Calculated properties

At the PBEsol level, CoRh₂SeS₃ in #166 (remark: doubtful: the cell and its end members may not have kept one structure) shows an alloy formation enthalpy from the Fd-3m parent compounds CoRh₂S₄ and CoRh₂Se₄ of 9.496 meV per atom.